{"compound": "the gas-phase ligand exchange Si(CH3)3(N(CH3)2) + SiCl(CH3)3 → SiCl(CH3)2(N(CH3)2) + Si(CH3)4", "method": "r2SCAN-D4//ωB97X-D3(BJ)", "remark": "not checked against measurements", "reaction enthalpy at 298 K [kJ/mol]": -8.7}
{"compound": "an N dangling bond (backed by two Si and one Ga) with added H near the interface of Si3N4 on the polar faces of Al0.25Ga0.75N", "system": "1.3 Å into the amorphous Si3N4 from interface 1, the metal face, (0001), of Al0.25Ga0.75N against Si3N4", "method": "DFT (r2SCAN)", "remark": "one site in one model; the carrier is trapped on other atoms nearby; a lower structure may be missing; a form with H as a separate proton is probably lower; not checked against measurements", "binding energy (positive if bound) relative to a free H atom (charge 0 before and after) [eV]": 4.36}